LAK + Boltzmann transport with a constant mean free path gives GeRuTi (Ima2) (r²SCAN geometry, c < a < b setting) (remark: the same calculation in r2SCAN missed its lab check; so anisotropic that a polycrystal's value can lie far from the mean) an ordinary weak-field Hall coefficient at 295 K (negative if electron-like) (field along a) of -6.61 ×10⁻¹⁰ m³/C, an ordinary weak-field Hall coefficient at 295 K (negative if electron-like) (field along b) of 11.6 ×10⁻¹⁰ m³/C, an ordinary weak-field Hall coefficient at 295 K (negative if electron-like) (field along c) of -12.8 ×10⁻¹⁰ m³/C and an ordinary weak-field Hall coefficient at 295 K (negative if electron-like) (averaged over directions) of -2.58 ×10⁻¹⁰ m³/C.

RPBE//rev-vdW-DF2 gives Cp/Si-terminated NiSi2(111) (1.15 nm² surface supercell) (remark: not checked against measurements; a forced packing, past saturation) a mean formation energy per adsorbate (6.1 per nm², against CH4(g) and H2(g)) of 8.05 eV.

HSE predicts that a Ga vacancy near the interface of amorphous SiO2 on amorphous InGaZnO4 (model 2) (2.4 Å into the amorphous InGaZnO4 from interface 1) (remark: one site in one model; the glass itself may hold the carrier; the defect moves or rebonds away from this site; includes a wider rearrangement of the stack; this method missed its lab check) has a transition level above valence band of amorphous InGaZnO4 (+1/-1) of 1.89 eV and a transition level above valence band of amorphous InGaZnO4 (-1/-3) of 1.92 eV.

RPBE ΔSCF on r2SCAN+rVV10 geometries gives a C atom (bonded to 3 C) of intact adsorbed benzaldehyde on Mo(110) slab with a p(2×1) array of O adatoms in threefold-coordinated hollows (½ monolayer) (0.89 nm⁻² coverage) (remark: its lab check passed, but had no case like this) a core-level C 1s binding energy (from the Fermi level, calibrated to one measured line) of 284.09 eV.

scalar-relativistic Hartree-Fock gives an isolated Zn⁰–Mo⁰ atom pair (lowest-energy electronic solution found, vs. two non-interacting atoms) (remark: not checked against measurements) an interaction energy (2.2 Å apart) of 1.779 eV, an interaction energy (2.4 Å apart) of 0.864 eV and an interaction energy (2.6 Å apart) of 0.410 eV.

ωB97M-V//ωB97X-D3(BJ) gives Br⁻ formation from gas-phase TaBr4⁻ by neutral loss of TaBr3 (remark: not checked against measurements; a ground state's spin is unsure) a dissociation energy at 0 K of 2.71 eV.

RPBE gives tungsten substituted for silicon at the (112)[1-10] symmetrical tilt grain boundary in C11b-structured MoSi2 (solute coverage of one atom per 0.82 nm²) (remark: not checked against measurements) a Rice-Wang change in the work of separation per solute atom (negative if embrittling) (solute left where the cleavage finds it) of 0.25 eV.

r2SCAN+rVV10 predicts that epitaxial Ta strained to the in-plane lattice of Ti(0001) has a lower principal misfit strain (positive if stretched) (against its own bcc (110)) of -11.1 %, a higher principal misfit strain (positive if stretched) (against its own bcc (110)) of 8.9 % and a biaxial misfit strain (positive if stretched) (against fcc (111) at the same volume per atom) of -0.2 %.

ωB97M-V//ωB97X-D3(BJ) gives gaseous Mo(OAc)2 (name: bis(acetato)molybdenum) (remark: a ground state's spin is unsure) a Mo 5s share of the extra electron's orbital in the relaxed anion of 47 %, a Mo 4d share of the extra electron's orbital in the relaxed anion of 42 %, a O 2p share of the extra electron's orbital in the relaxed anion of 6 %, a share of the extra electron's orbital in the relaxed anion that lies outside the free atoms' occupied shells of 5 % and a root-mean-square radius of the extra electron's orbital in the relaxed anion of 1.8 Å.

r2SCAN+rVV10 predicts that the reaction O-GaMe2* + O3 → O-GaMe(OOOMe)* (oxidant's insertion; following O-H* + GaMe3 → O-GaMe2* + CH4; the grafted Ga is bonded to one O and one OH of the surface) on hydroxylated β-Ga2O3(010), with 5.8 terminal OH and 5.8 bridging OH per nm² (1.37 nm² cell) (remark: not checked against measurements) has a reaction energy (from the separated reactants to the product) of -3.59 eV.

r2SCAN with HSE06 band edges gives a nitrogen dopant on an oxygen site (NO) in monoclinic hafnia (P21/c) (substitutional on Wyckoff letter e (multiplicity 4), CN(Hf) = 3, CN(O) = 1, overall mean neighbour distance 2.19 Å) (remark: the host's gap may be too narrow; this method missed its lab check) a transition level above valence band (+2/0) of 1.50 eV, a transition level below conduction band (+2/0) of 4.18 eV, a transition level above valence band (0/-1) of 2.12 eV and a transition level below conduction band (0/-1) of 3.56 eV.

r²SCAN gives STHs (O-O peroxide defect, q = +2) in a-In-Zn-O (In/Zn = 1/3) (remark: a learned potential made the glass; not checked against measurements, and a related check on crystals missed) a standard deviation over sites at the top of the valence band of the transition level (+2/0) of 0.24 eV and a standard deviation over sites at the top of the valence band of the transition level above valence band (+2/0) of 0.21 eV.